Q: What does r2SCAN with spin-orbit coupling give for germanium monosulfide (GeS) in Cmcm?
A: The band gap calculated with r2SCAN including spin-orbit coupling is 0.05 eV.